DFT results

formula, symmetry, method, result
BeZnGe2As4, I-42m, r2SCAN, calculated density 5.12 g cm⁻³; decomposition energy (negative if stable) 15 meV atom⁻¹; cohesion energy 3.29 eV atom⁻¹
Rh2Sb, "Pnma, no. 62", r2SCAN, calculated density 11.26 g cm⁻³; decomposition energy (negative if stable) 6 meV atom⁻¹; cohesion energy 4.82 eV atom⁻¹; density of states at the Fermi level 0.61 per eV per atom
La3Ni2Si2N3, "I4/mmm, no. 139", PBEsol, calculated density 6.75 g cm⁻³; decomposition energy (negative if stable) -5 meV atom⁻¹; density of states at the Fermi level 0.41 per eV per atom
wolframite-type InNbO4, -, r²SCAN+rVV10, calculated density 6.27 g cm⁻³; decomposition energy (negative if stable) -58 meV atom⁻¹; cohesion energy 6.01 eV atom⁻¹
Hg4SeS3, Pmn21, r2SCAN, calculated density 7.54 g cm⁻³; decomposition energy (negative if stable) 28 meV atom⁻¹; cohesion energy 1.87 eV atom⁻¹
ordered Ba0.125Ca0.875F2, "Fm-3m, no. 225", PBE0, calculated density 3.48 g cm⁻³; decomposition energy (negative if stable) 30 meV atom⁻¹
Ti5Fe3, "P4/mmm, no. 123", r2SCAN, calculated density 6.16 g cm⁻³; decomposition energy (negative if stable) 47 meV atom⁻¹; cohesion energy 4.80 eV atom⁻¹; density of states at the Fermi level 0.72 per eV per atom
CuTaS3, "Pnma, no. 62", r²SCAN+rVV10, calculated density 5.82 g cm⁻³; decomposition energy (negative if stable) -46 meV atom⁻¹; cohesion energy 5.26 eV atom⁻¹